Simulation summary

r²SCAN+rVV10 gives triclinic YPSe2S2 in P-1 a nearest-neighbour P–S distance of 2.01 angstrom, a nearest-neighbour P–Se distance of 2.22 angstrom and a nearest-neighbour Y–S distance of 2.72 angstrom.

r²SCAN gives orthorhombic Ba3Pd3Ge in Cmcm a nearest-neighbour Pd–Ge distance of 2.62 angstrom, a shortest Pd–Pd distance of 2.81 angstrom and a nearest-neighbour Ba–Pd distance of 3.14 angstrom.

r²SCAN+rVV10 gives triclinic C24H30Cl4N4O2 in P-1 a nearest-neighbour H–O distance of 0.98 angstrom, a nearest-neighbour H–N distance of 1.05 angstrom, a nearest-neighbour C–H distance of 1.08 angstrom, a shortest C–C distance of 1.38 angstrom and a nearest-neighbour H–Cl distance of 1.92 angstrom.

r²SCAN gives hexagonal TiNbSn in P6_3/mmc a nearest-neighbour Ti–Sn distance of 2.75 angstrom and a shortest Nb–Nb distance of 2.82 angstrom.

r²SCAN+rVV10 predicts that monoclinic C9H7Br2NO2 in Cc has a nearest-neighbour H–O distance of 0.98 angstrom, a nearest-neighbour C–H distance of 1.08 angstrom, a nearest-neighbour C–N distance of 1.15 angstrom, a nearest-neighbour C–O distance of 1.34 angstrom, a shortest C–C distance of 1.39 angstrom and a nearest-neighbour C–Br distance of 1.89 angstrom.

r²SCAN+rVV10 gives triclinic C14H13BrF4N2O in P-1 a nearest-neighbour H–O distance of 1.04 angstrom, a nearest-neighbour C–H distance of 1.09 angstrom, a nearest-neighbour C–F distance of 1.33 angstrom, a nearest-neighbour C–N distance of 1.33 angstrom, a nearest-neighbour C–O distance of 1.33 angstrom and a shortest C–C distance of 1.38 angstrom.

r²SCAN+rVV10 gives monoclinic Ba6Te5 in C2/m a nearest-neighbour Ba–Te distance of 3.43 angstrom.

r²SCAN predicts that rhombohedral La3Co7Al2 in R-3m has a nearest-neighbour Co–Al distance of 2.45 angstrom, a shortest Co–Co distance of 2.50 angstrom, a nearest-neighbour La–Co distance of 3.00 angstrom and a nearest-neighbour La–Al distance of 3.08 angstrom.

r²SCAN gives hexagonal Hf4TlInC2 in P-6m2 a nearest-neighbour Hf–C distance of 2.27 angstrom, a nearest-neighbour Hf–In distance of 3.13 angstrom and a nearest-neighbour Hf–Tl distance of 3.14 angstrom.

r²SCAN+rVV10 gives monoclinic PuBr2Cl5 in C2/m a shortest Br–Br distance of 2.32 angstrom and a nearest-neighbour Pu–Cl distance of 2.46 angstrom.

r²SCAN gives cubic Fr2RbScF6 in Fm-3m a nearest-neighbour Sc–F distance of 2.02 angstrom, a nearest-neighbour Rb–F distance of 2.70 angstrom and a nearest-neighbour Fr–F distance of 3.36 angstrom.

r²SCAN+U gives cubic Fr2LiCeBr6 in Fm-3m a nearest-neighbour Li–Br distance of 2.76 angstrom, a nearest-neighbour Ce–Br distance of 2.90 angstrom and a nearest-neighbour Fr–Br distance of 4.01 angstrom.